DFT results

[SevenNet-l3i5 (machine-learned potential)] AsFeSY (space group #129) (remark: doubtful: it relaxed to a cell whose proportions differ from the given one's by over 8%): formation energy = -0.65 eV/atom
[Tersoff (force field)] Ge2Si (space group #119) (remark: without LO-TO splitting): highest zone-center phonon = 441 cm-1
[PBE+U] Pb3PdVO6 (space group R-3c): magnetic moment = 0.19 μB/atom
[PBE+D3(BJ)] GaScO3 (space group P3m1), on the lattice of AlScO3 (remark: without LO-TO splitting): highest zone-center phonon = 730 cm-1
[MACE-MPA-0 (machine-learned potential)] Mg3Cd2O5 (space group Immm), on the lattice of Mg3Zn2O5: bulk modulus = 257 GPa
[GGA-PBEsol] CuGaInO4 (space group #160), uniaxially strained by +2% along [0001]: density of states within about 0.2 eV of the Fermi level = 0.388 states/eV per atom, spin polarisation near the Fermi level = -79.76 %, largest spin moment on one atom = 0.607 μB, energy relative to the unstrained cell = 1.743 meV/atom, uniaxial stress, positive in tension = 2.118 GPa
[GGA-PBE] C5Nb2TaW3 (space group #8), ε_biax = +2% in the (010) plane, all other strains zero: density of states within about 0.4 eV of the Fermi level = 0.408 states/eV per atom
[rev-vdW-DF2] AlN (space group P63/mmc), at 1.5 GPa: electron effective mass = 0.27 m_e
[GGA-PBEsol] zinc-blende copper iodide: Poisson's ratio (Hill average) = 0.343, longitudinal speed of sound in a polycrystal = 3.435 km/s, transverse speed of sound in a polycrystal = 1.679 km/s, elastic Debye temperature = 188.9 K [measured: longitudinal speed of sound 2.797 km/s (zincblende, single crystal, 300 K, Hill average of single-crystal constants, ultrasonic pulse), Debye temperature 180 K]
[rigid-ion Morse (force field)] Al2CaO6Ti (space group #155): lowest optical phonon at the zone centre (negative if imaginary) = -218.6 cm⁻¹
[GLLB-SC] zinc sulphide (space group #186), biaxial ε_∥ = -0.8%, (11-20) plane: electron effective mass = 0.21 m_e [measured: unstrained ZnS (phase not stated): electron mass 0.28 m_e (at Γ)]
[GGA-PBEsol] GaN2Sc (space group #166): lowest optical phonon at the zone centre (negative if imaginary) = 134.7 cm⁻¹, mean electronic relative permittivity = 8.986